Simulation summary

wurtzite gallium nitride, defect pair of a Mg atom occupying a Ga lattice site and a Mn atom occupying a Ga lattice site, charge 0, spin 3/2, about Cs symmetry, nucleus: Ga with 4 N at 1.93 to 2.01 Å, 3.18 Å from the atom with the most spin by DFT-HSE06 -> ⁶⁹Ga quadrupole coupling constant 18.9 MHz, electric field gradient asymmetry parameter 0.07, spin-up minus spin-down electron count in the atom's Voronoi cell 0.005 electrons, s-projected spin magnetization within the atom's PAW sphere 0.003 electrons, p-projected spin magnetization within the atom's PAW sphere 0.003 electrons, d-projected spin magnetization within the atom's PAW sphere -0.001 electrons